First-principles data

| Crystal | Symmetry | Case | experimental value | Theory | Remark | Result |
|---|---|---|---|---|---|---|
| YSc2InN4 | C2/m | Zr_Y, site fraction 1/4 | - | HSE06 | - | calculated largest eigenvalue gap in the neighborhood of the Fermi level 1.676 eV; calculated occupied-unoccupied gap 0.000 eV |
| Ru2As3P | Pm | Bi_P, site fraction 1/4 | - | r²SCAN | - | calculated largest eigenvalue gap in the neighborhood of the Fermi level 0.464 eV; calculated occupied-unoccupied gap 0.464 eV |
| RbIrTe2 | R-3m | Co_Ir, site fraction 1/7 | - | revPBE0 | - | calculated largest eigenvalue gap in the neighborhood of the Fermi level 2.087 eV; calculated occupied-unoccupied gap 2.087 eV |
| RhAsP | P1 | Rh_P[0] (site 2 of 2), calculated in a cell of 36 atoms | - | GGA-PBEsol | - | calculated largest eigenvalue gap in the neighborhood of the Fermi level 0.379 eV; calculated occupied-unoccupied gap 0.379 eV |
| Na2TlAs | P21/m | H_i[0], calculated in a cell of 32 atoms | - | r²SCAN+rVV10 | - | calculated largest eigenvalue gap in the neighborhood of the Fermi level 0.499 eV; calculated occupied-unoccupied gap 0.000 eV |
| Mg2SeTe | Cm | - | - | HSE06 | - | calculated largest eigenvalue gap in the neighborhood of the Fermi level 2.975 eV; calculated occupied-unoccupied gap 2.975 eV |
| RbKSb2S4 | C2 | Sn_Sb (site 2 of 2), site fraction 1/8 | - | r²SCAN | - | calculated largest eigenvalue gap in the neighborhood of the Fermi level 1.078 eV; calculated occupied-unoccupied gap 0.635 eV |
| BaSrCdAs2 | Cmc21 | Te substituting for As (6-fold site), 1 in 12 | - | SG4 | - | calculated largest eigenvalue gap in the neighborhood of the Fermi level 0.636 eV; calculated occupied-unoccupied gap 0.000 eV |
| Ga2AlP3 | Cm | - | - | GGA-PBEsol | - | calculated largest eigenvalue gap in the neighborhood of the Fermi level 1.465 eV; calculated occupied-unoccupied gap 1.465 eV |
| In6P5As | Pmm2 | V_In[0] (site 2 of 4), calculated in a cell of 24 atoms | - | optB88-vdW | - | calculated largest eigenvalue gap in the neighborhood of the Fermi level 0.249 eV; calculated occupied-unoccupied gap 0.000 eV |
| Hg2Zn4S3Se3 | P3m1 | Bi_Hg (site 2 of 2), site fraction 1/8 | - | rVV10 | - | calculated largest eigenvalue gap in the neighborhood of the Fermi level 0.385 eV; calculated occupied-unoccupied gap 0.000 eV |
| Cs2Se2O5 | P1 | V_O[0] (site 4 of 5), calculated in a cell of 27 atoms | - | HSEsol | - | calculated largest eigenvalue gap in the neighborhood of the Fermi level 3.181 eV; calculated occupied-unoccupied gap 3.181 eV |
| Ba2LaTaO6 | R-3 | Nb_Ta, 14.3% Nb-doped | - | BLYP | - | calculated largest eigenvalue gap in the neighborhood of the Fermi level 3.613 eV; calculated occupied-unoccupied gap 3.613 eV |
| Cd6STe5 | P3m1 | As_Te (site 1 of 5), site fraction 1/15 | - | HSE06 | doubtful | calculated largest eigenvalue gap in the neighborhood of the Fermi level 0.993 eV |
| AgPS4 | P-1 | V_Ag[0] (site 2 of 2), calculated in a cell of 36 atoms | - | HISS | doubtful | calculated largest eigenvalue gap in the neighborhood of the Fermi level 1.524 eV |
| monoclinic ZnWO4 | - | - | - | r²SCAN0 | - | calculated largest eigenvalue gap in the neighborhood of the Fermi level 5.633 eV; calculated occupied-unoccupied gap 5.633 eV |
| CsRbAuP | P21/m | - | - | DD-r²SCANH | - | calculated largest eigenvalue gap in the neighborhood of the Fermi level 1.737 eV; calculated occupied-unoccupied gap 1.737 eV |
| chalcopyrite CuGaS2 | I-42d | Na substituting for Cu, 1 in 10 | undoped CuGaS2 (chalcopyrite, I-42d): band gap 2.48 eV (polycrystal, 300 K, direct, photoacoustic spectroscopy) | RS-DDH | - | calculated largest eigenvalue gap in the neighborhood of the Fermi level 2.103 eV; calculated occupied-unoccupied gap 2.103 eV |
| Cr2Ag2SbS6 | C2/m | - | - | HISS | - | calculated largest eigenvalue gap in the neighborhood of the Fermi level 0.696 eV; calculated occupied-unoccupied gap 0.696 eV; largest local magnetic moment (spin contribution) 2.929 Bohr magnetons |
| beta-Al2TiO5 | - | Cr_Al, 12.5% Cr-doped | - | RS-DDH | - | calculated largest eigenvalue gap in the neighborhood of the Fermi level 4.787 eV; calculated occupied-unoccupied gap 4.787 eV; net spin magnetisation per cell 3 Bohr magnetons; largest local magnetic moment (spin contribution) 2.531 Bohr magnetons |
| Ga4BP5 | R3m | neutral P vacancy (site 1 of 5), 40-atom cell | - | HSE06 | - | calculated largest eigenvalue gap in the neighborhood of the Fermi level 0.567 eV; calculated occupied-unoccupied gap 0.567 eV; net spin magnetisation per cell 1 Bohr magnetons; largest local magnetic moment (spin contribution) 0.220 Bohr magnetons |
| VNbO4 | P2/c | F substituting for O (next to 2 Nb and 1 V), 1 in 16 | - | PBEsol0 | - | calculated largest eigenvalue gap in the neighborhood of the Fermi level 1.873 eV; calculated occupied-unoccupied gap 1.873 eV; net spin magnetisation per cell 9 Bohr magnetons; largest local magnetic moment (spin contribution) 2.135 Bohr magnetons |
| MgPb2S2Se | P3m1 | - | - | r²SCAN | - | calculated largest eigenvalue gap in the neighborhood of the Fermi level 0.783 eV; calculated occupied-unoccupied gap 0.783 eV |
| CaBe2N2 | I4/mcm | As substituting for N, 1 in 16 | - | HSE06 | - | calculated largest eigenvalue gap in the neighborhood of the Fermi level 2.993 eV; calculated occupied-unoccupied gap 2.993 eV |